Calculated properties

[transition-state theory on HSE06-D3(BJ)//r²SCAN+rVV10] H-Si(100) surface (2×1, 1 H on each dimer atom), etch step (*Si)2(*SiH)Si(CH3) + H2O(g) → (*Si)2Si(CH3)(OH) + *SiH2 (H2O breaking the Si-Si dimer bond), 1.18 nm² cell (remark: r2SCAN+rVV10 missed its lab check on barriers): log10 of the forward rate per vacant site (s⁻¹) from the gas at a reactant partial pressure of 1 Torr and 25 °C = -21.5, log10 of the forward rate per vacant site (s⁻¹) from the gas at a reactant partial pressure of 1 Torr and 250 °C = -11.4, log10 of the forward rate per vacant site (s⁻¹) from the gas at a reactant partial pressure of 1 Torr and 600 °C = -5.9, log10 of the rate constant in s⁻¹ for reaction from the adsorbed state at 25 °C = -15.3, log10 of the rate constant in s⁻¹ for reaction from the adsorbed state at 250 °C = -4.3
[transition-state theory on rev-vdW-DF2//r²SCAN+rVV10] Si0.5Ge0.5(100)-(2×1) with its dimer atoms each bearing one H, etch step (*Ge)(*GeH)(*Si)SiH + HF(g) → (*Ge)(*Si)SiHF + *GeH2 (HF breaking the Si-Ge dimer bond), at a site where one Si atom starts bonded to H at 1.49, Si at 2.36, Ge at 2.40, Ge at 2.45 Å, 1.22 nm² cell (remark: r2SCAN+rVV10 missed its lab check on barriers; one random arrangement of the alloy): base-10 logarithm of the forward rate per unoccupied site in s⁻¹, from the gas at 1 Torr, 25 °C = -15.3, base-10 logarithm of the forward rate per unoccupied site in s⁻¹, from the gas at 1 Torr, 250 °C = -7.3, base-10 logarithm of the forward rate per unoccupied site in s⁻¹, from the gas at 1 Torr, 600 °C = -2.9, log10 of the rate constant (s⁻¹) from the adsorbed state at 25 °C = -9.0, log10 of the rate constant (s⁻¹) from the adsorbed state at 250 °C = 0.1
[transition-state theory on r²SCAN+rVV10] α-cristobalite SiO2(101) surface with 4.9 single silanol groups/nm², reaction O-H* + BMe3 → O-BMe2* + CH4 (first ligand exchange), 1.63 nm² cell (remark: this method missed its lab check on barriers): log10 of the gas-surface reaction rate per available site (s⁻¹) at a reactant partial pressure of 1 Torr and 100 °C = -7.0, log10 of the gas-surface reaction rate per available site (s⁻¹) at a reactant partial pressure of 1 Torr and 200 °C = -5.5, log10 of the gas-surface reaction rate per available site (s⁻¹) at a reactant partial pressure of 1 Torr and 300 °C = -4.5, log10 of the gas-surface reaction rate per available site (s⁻¹) at a reactant partial pressure of 1 Torr and 400 °C = -3.8, log10 of the rate constant (s⁻¹) for reaction from the adsorbed state at 100 °C = -0.4, log10 of the rate constant (s⁻¹) for reaction from the adsorbed state at 200 °C = 2.0
[transition-state theory on r²SCAN+rVV10] H-covered Ge(111), reaction SiCl4(g) + H* → SiCl3* + HCl(g) (exchange with a surface group; the two bonds swap partners) at a surface Ge atom, 1.25 nm² cell (remark: not checked against measurements): log10 of the rate in s⁻¹ per unoccupied site for gas-phase reactant at 1 Torr crossing the barrier at 300 °C = -15.4, log10 of the rate in s⁻¹ per unoccupied site for gas-phase reactant at 1 Torr crossing the barrier at 400 °C = -12.7, log10 of the rate in s⁻¹ per unoccupied site for gas-phase reactant at 1 Torr crossing the barrier at 500 °C = -10.7, log10 of the rate constant in s⁻¹ from the adsorbed state at 300 °C = -6.3, log10 of the rate constant in s⁻¹ from the adsorbed state at 400 °C = -3.4, log10 of the rate constant in s⁻¹ from the adsorbed state at 500 °C = -1.3
[transition-state theory on r²SCAN+rVV10] unpassivated, adsorbate-free Ge(001) surface, 2×1, reaction SiH4(g) → SiH3* + H* (dissociative adsorption; SiH3 goes to the Sn atom and H to the Ge atom) at neighbouring atoms of two dimers in one row (bare Ge and bare Sn), 2.56 nm² cell (remark: this method missed its lab check on barriers): log10 of the rate in s⁻¹ per unoccupied site for gas-phase reactant at 1 Torr crossing the barrier at 300 °C = -0.5, log10 of the rate in s⁻¹ per unoccupied site for gas-phase reactant at 1 Torr crossing the barrier at 400 °C = 0.0, log10 of the rate in s⁻¹ per unoccupied site for gas-phase reactant at 1 Torr crossing the barrier at 500 °C = 0.4, log10 of the rate constant in s⁻¹ from the adsorbed state at 300 °C = 6.1, log10 of the rate constant in s⁻¹ from the adsorbed state at 400 °C = 6.9, log10 of the rate constant in s⁻¹ from the adsorbed state at 500 °C = 7.6
[transition-state theory on RPBE//r²SCAN+rVV10] otherwise H-covered Si(001)-2×1, with one As atom just under the site, reaction Si2H6(g) → SiH3* + SiH3* (dissociative adsorption) at the two atoms of one dimer (bare Si and bare Si), 2.36 nm² cell (remark: r2SCAN+rVV10 missed its lab check on barriers; a lower path may exist): log10 of the rate in s⁻¹ per unoccupied site for gas-phase reactant at 1 Torr crossing the barrier at 400 °C = -8.0, log10 of the rate in s⁻¹ per unoccupied site for gas-phase reactant at 1 Torr crossing the barrier at 600 °C = -5.5, log10 of the rate in s⁻¹ per unoccupied site for gas-phase reactant at 1 Torr crossing the barrier at 800 °C = -3.9, log10 of the rate in s⁻¹ per unoccupied site for gas-phase reactant at 1 Torr crossing the barrier at 1000 °C = -2.8